Calculated properties

Task: estimate the PBEsol result for amorphous-phase Mo60Si15O25 (melt-quenched) (remark: a learned potential made the glass).
Answer: density of states at the Fermi level 0.53 states/(eV atom)

Task: estimate the PBEsol on rescaled r2SCAN geometries result for an isolated [2-1-10] wire in vacuum, 0.58 nm in diameter, of Ta2N (ditantalum nitride) in P-3m1, #164 (6 atoms per repeat, as Ta4N2).
Answer: density of states at the Fermi level 0.842 states/(eV atom)

Task: estimate the PBEsol result for site-exchange disorder in CoSi (cobalt monosilicide) in P213, #198 (long-range order parameter 0.75, where 1 is ordered and 0 random, begun with parallel moments).
Answer: density of states at the Fermi level 0.53 states/(eV atom) and energy above the perfect crystal 0.250 eV/atom

Task: estimate the r2SCAN result for a suspended (111)-oriented film, 0.71 nm in thickness, of Ag (elemental silver) in Fm-3m, #225 (3 atomic layers, with 6.9 O atoms/nm² adsorbed in an ordered layer on the top face) (remark: magnetic here, unlike the bulk, perhaps spuriously).
Answer: density of states at the Fermi level (per atom of the conductor) 0.415 states/(eV atom)